Calculated properties

With HSE, we obtain for Sn4Se5 (space group I4/m) (on the lattice of Sn4S5) a theoretical bandgap energy of 0.00 eV.